First-principles data

Compound & System & Method & Remark & Result \\
\hline
layered hexagonal (held flat) GaN with Zn on 16.7% of the cation sites and Sn on 16.7% of the cation sites & stress-free, one quasi-random Ga32Zn8Sn8N48 cell & r2SCAN+rVV10 & not checked against measurements & lattice constant a 3.370 Å; lattice constant c 4.784 Å \\
layered hexagonal (held flat) GaN with Zn on 16.7% of the cation sites and Si on 16.7% of the cation sites & clamped to the wurtzite phase's (0001) plane at -2% biaxial strain, one quasi-random Ga32Zn8Si8N48 cell & r2SCAN+rVV10 & not checked against measurements & lattice constant a 3.085 Å; lattice constant c 5.363 Å \\
cubic zinc-blende GaN with 12.5% of the cations substituted by Li and 12.5% by P & stress-free, one quasi-random Ga36Li6P6N48 cell & r2SCAN+rVV10 & not checked against measurements & lattice constant a 4.434 Å \\
layered hexagonal Al0.75Sc0.25N kept flat, O substituting on 6.25% of the anion sites, with vacancies on 2.08% of the cation sites compensating & clamped to the wurtzite phase's (0001) plane at 0% biaxial strain, one quasi-random Al35Sc12N45O3 cell & r2SCAN & not checked against measurements & lattice constant a 3.225 Å; lattice constant c 4.481 Å \\
layered hexagonal (held flat) AlN with B on 4.17% of the cation sites and Y on 4.17% of the cation sites & stress-free, one quasi-random Al44B2Y2N48 cell & PBEsol & not checked against measurements & lattice constant a 3.293 Å; lattice constant c 4.245 Å \\
rock salt ZnO with Mn on 4.17% of the cation sites & stress-free, one quasi-random Zn46Mn2O48 cell & PBEsol & not checked against measurements & lattice constant a 4.270 Å \\
Ruddlesden-Popper-type Ba4Zr3O10 & (001) film at -2% biaxial strain, space group Cmce, the ideal Ruddlesden-Popper cell's axes a ≤ b & LDA & not checked against measurements; the Ruddlesden-Popper cell can't hold tilts that may lower it & lattice constant a 4.067 Å; lattice constant b 4.067 Å; lattice constant c 30.302 Å; volume per formula unit 250.64 Å³; mean bond angle at the anions that join octahedra 168.6 degrees \\
ZnO with dual cation substitution by Li (4.17%) and Y (4.17%) in the layered-hexagonal (h-BN-type) phase, layers held planar & stress-free, one quasi-random Zn44Li2Y2O48 cell & r2SCAN+rVV10 & not checked against measurements & lattice constant a 3.430 Å; lattice constant c 4.471 Å \\
Ruddlesden-Popper-type Ba4Hf3O10 & (001) film at 0% biaxial strain, space group I4/mmm, the ideal Ruddlesden-Popper cell's axes a ≤ b & LDA & not checked against measurements; its symmetry isn't settled & lattice constant a 4.125 Å; lattice constant b 4.125 Å; lattice constant c 29.694 Å; volume per formula unit 252.67 Å³; mean bond angle at the anions that join octahedra 179.2 degrees \\
rutile-type TiO2 with 2 substitutional Sc on the Ti sublattice and 1 vacancy on the O sublattice per 8-formula-unit cell & lowest arrangement found, (110) film clamped to the lattice of MoO2, space group Cm, the ideal rutile cell's axes a ≤ b & LDA & not checked against measurements; for one orientation of the dopants; the film keeps a shear from its dopants' order & lattice constant a 4.932 Å; lattice constant b 4.946 Å; lattice constant c 2.759 Å \\
sphalerite-structure ZnO:Ca (16.7 at.% of cations) & stress-free, one quasi-random Zn40Ca8O48 cell & r2SCAN & not checked against measurements & lattice constant a 4.649 Å \\
Ruddlesden-Popper-type Sr4Hf3O10 & (001) film at +2% biaxial strain, space group P21/c, the ideal Ruddlesden-Popper cell's axes a ≤ b & r2SCAN+rVV10 & not checked against measurements; the Ruddlesden-Popper cell can't hold tilts that may lower it & lattice constant a 4.161 Å; lattice constant b 4.161 Å; lattice constant c 28.541 Å; volume per formula unit 247.07 Å³; mean bond angle at the anions that join octahedra 160.9 degrees; largest deviation of a cell angle from 90° 0.2 degrees \\
Al0.67Sc0.33N in the flat-layer P6_3/mmc-type hexagonal structure (planarity imposed), 16.7% of cation sites occupied by Y & clamped to the wurtzite phase's (0001) plane at -1% biaxial strain, one quasi-random Al24Sc16Y8N48 cell & r2SCAN & not checked against measurements & lattice constant a 3.370 Å; lattice constant c 4.715 Å \\
GaN with dual cation substitution by Be (4.17%) and Sn (4.17%) in the layered-hexagonal (h-BN-type) phase, layers held planar & stress-free, one quasi-random Ga44Be2Sn2N48 cell & r2SCAN+rVV10 & not checked against measurements & lattice constant a 3.292 Å; lattice constant c 4.757 Å \\
sphalerite-structure ZnO:Mn (33.3 at.% of cations) & stress-free, one quasi-random Zn32Mn16O48 cell & r2SCAN+rVV10 & not checked against measurements; an electronic state is unsure & lattice constant a 4.600 Å \\
Zr-doped rock-salt MgO (1 Zr replacing Mg, 1 Mg vacancy, 16 formula units) & lowest arrangement found, stress-free, space group I4/mmm, pseudocubic axes a ≤ b ≤ c & PBEsol & not checked against measurements & lattice constant a 4.237 Å; lattice constant b 4.237 Å; lattice constant c 4.273 Å; volume per formula unit 19.18 Å³ \\
cubic zinc-blende Al0.75Sc0.25N with 8.33% of the cations substituted by Ca and 8.33% by Hf & stress-free, one quasi-random Al28Sc12Hf4Ca4N48 cell & LDA & not checked against measurements & lattice constant a 4.568 Å \\
polar Pca2₁ HfO2 containing Lu on 6.25% of cation sites together with compensating O-site vacancies on 1.56% of O sites & (001) film at -2% biaxial strain, one quasi-random Hf30Lu2O63 cell & r2SCAN & not checked against measurements & lattice constant a 5.149 Å; lattice constant b 4.940 Å; lattice constant c 5.149 Å \\
AlN in the flat-layer P6_3/mmc-type hexagonal structure (planarity imposed), 8.33% of cation sites occupied by Y & clamped to the wurtzite phase's (0001) plane at +3% biaxial strain, one quasi-random Al44Y4N48 cell & r2SCAN+rVV10 & not checked against measurements & lattice constant a 3.261 Å; lattice constant c 4.358 Å \\
dysprosium- and tantalum-doped TiO2 anatase (1 Dy and 1 Ta in place of titanium in 16 formula units) & lowest arrangement found, stress-free, space group P1, the ideal anatase cell's axes a ≤ b & LDA & not checked against measurements & lattice constant a 3.768 Å; lattice constant b 3.773 Å; lattice constant c 9.661 Å; volume per formula unit 34.34 Å³; largest deviation of a cell angle from 90° 0.5 degrees \\
rutile TiO2 with 1 Ti replaced by Bi and 1 by Ta in a supercell of 16 formula units & lowest arrangement found, stress-free, space group C2, the ideal rutile cell's axes a ≤ b & LDA & not checked against measurements; the rutile cell can't hold a distortion that may lower it & lattice constant a 4.600 Å; lattice constant b 4.600 Å; lattice constant c 2.971 Å; volume per formula unit 31.44 Å³; largest deviation of a cell angle from 90° 0.3 degrees \\
AlN with dual cation substitution by Mg (8.33%) and Hf (8.33%) in the layered-hexagonal (h-BN-type) phase, layers held planar & clamped to the wurtzite phase's (0001) plane at -2% biaxial strain, one quasi-random Al40Mg4Hf4N48 cell & r2SCAN+rVV10 & not checked against measurements & lattice constant a 3.108 Å; lattice constant c 4.597 Å \\
layered hexagonal (held flat) ZnO with Cd on 25% of the cation sites & clamped to the wurtzite phase's (0001) plane at +3% biaxial strain, one quasi-random Zn36Cd12O48 cell & LDA & not checked against measurements & lattice constant a 3.376 Å; lattice constant c 4.690 Å \\
cubic zinc-blende GaN with 16.7% of the cations substituted by Be and 16.7% by Si & stress-free, one quasi-random Ga32Be8Si8N48 cell & PBEsol & not checked against measurements & lattice constant a 4.357 Å \\